{"formula": "Mg-Ru-In compound MgRuIn2", "sg": "Cmcm", "case": "(010) face, 10.5 Å thick", "xc": "DFT-r2SCAN", "surface energy γ [J m⁻²]": 0.77}
{"formula": "Sn4SbAs2", "sg": "I-42m", "case": "(101) surface, 10.5 Å film", "xc": "DFT-HSE06", "remark": "doubtful: it includes the strain energy of another functional's geometry", "surface energy γ [J m⁻²]": 0.44}
{"formula": "(11-20)-oriented CdCN2 surface", "sg": "R-3m", "case": "15.9 Å thick", "xc": "r²SCAN+D3(BJ)", "surface energy γ [J m⁻²]": 0.71}
{"formula": "La2CoAlO6 (lanthanum cobalt aluminum oxide)", "sg": "R-3", "case": "(11-20) face, 10.7 Å thick", "xc": "DFT-PBEsol", "surface energy γ [J m⁻²]": 1.46}
{"formula": "Ti-Rh compound Ti2Rh", "sg": "I4/mmm", "case": "(110) face, 10.7 Å thick", "xc": "PET-OMat-S (machine-learned potential)", "surface energy γ [J m⁻²]": 1.86}
{"formula": "(010)-oriented K2HOBr surface", "sg": "P2_1/m", "case": "4.2 Å thick", "xc": "HISS", "remark": "doubtful: it includes the strain energy of another functional's geometry", "surface energy γ [J m⁻²]": 0.22}
{"formula": "Nb5Mo4", "sg": "I4/mmm", "case": "(101) surface, 12.1 Å film", "xc": "DFT-HSE06", "remark": "doubtful: it includes the strain energy of another functional's geometry", "surface energy γ [J m⁻²]": 3.04}
{"formula": "CoPtNi2Si5 (cobalt platinum nickel silicide)", "sg": "P3m1", "case": "(11-20) face, 7.5 Å thick", "xc": "MACE-MPA-0 (machine-learned potential)", "surface energy γ [J m⁻²]": 1.47}
{"formula": "Pt-Ni-Sn compound Pt2Ni3Sn4", "sg": "P3m1", "case": "(11-20) face, 4.2 Å thick", "xc": "PET-OMat-S (machine-learned potential)", "surface energy γ [J m⁻²]": 0.91}
{"formula": "(001)-oriented pyrite-type PdN2 surface", "case": "9.7 Å thick", "xc": "vdW-DF-C09", "remark": "doubtful: it includes the strain energy of another functional's geometry", "surface energy γ [J m⁻²]": 0.52}
{"formula": "Zr4PtSi (zirconium platinum silicide)", "sg": "P4/mcc", "case": "(101) face, 8.3 Å thick", "xc": "WC", "remark": "doubtful: it includes the strain energy of another functional's geometry", "surface energy γ [J m⁻²]": 2.07}
{"formula": "(100)-oriented Li2TlAsS4 surface", "sg": "I-42m", "case": "6.6 Å thick", "xc": "DFT-HSE06", "surface energy γ [J m⁻²]": 0.22}
{"formula": "LuTaO4 (lutetium tantalum oxide)", "sg": "C2/m", "case": "(001) face, 13.4 Å thick", "xc": "DFT-HSE06", "surface energy γ [J m⁻²]": 1.23}
{"formula": "Pb3Sn2SeTe4", "sg": "I4/mmm", "case": "(100) surface, 8.9 Å film", "xc": "DFT-PBEsol", "surface energy γ [J m⁻²]": 0.31}
{"formula": "Zr-Ta compound ZrTa2", "sg": "P6_3/mmc", "case": "(10-10) face, 14.4 Å thick", "xc": "PET-MAD-S 1.6 (machine-learned potential)", "surface energy γ [J m⁻²]": 2.32}
{"formula": "CuGa2Te4 (copper gallium telluride)", "sg": "I-42m", "case": "(101) face, 15.5 Å thick", "xc": "r²SCAN+D4+SOC", "remark": "doubtful: it includes the strain energy of another functional's geometry", "surface energy γ [J m⁻²]": 0.54}